W(110) on NaTaO3(010) (orthorhombic perovskite structure) by r2SCAN+rVV10 -> spacing 2.30 Å
1L-MoTeS/1L-ZrSSe by r2SCAN+rVV10 with HSE06 band edges (remark: this method failed a lab check: barrier for holes) -> hole barrier from the lower sheet into the upper -0.0804 eV
RbYS2(10-14)/InP(110) heterostructure by r2SCAN+rVV10 with HSE06 band edges -> valence offset (film less substrate) -1.00 eV, conduction offset (film less substrate) 0.835 eV
MgF2(100) on a Bi2Te3(0001) substrate by r2SCAN+rVV10 -> work of separation 0.168 J/m², shortest distance across 3.19 Å, interface dipole -0.0177 eV